Computed values

Within r²SCAN+rVV10, anatase TiO2 with 1 Al for Ti and 1 Ta for Ti in 8 formula units (lowest arrangement found, stress-free, space group P-42m) (remark: not checked against measurements) is found to have an average Ti bond length of 1.945 Å, a minimum bond length around Ti of 1.886 Å, an ECoN(Ti) of 5.9, a maximum Ti displacement from the ideal position of 0.05 Å, an average Al bond length of 1.906 Å and a minimum bond length around Al of 1.889 Å.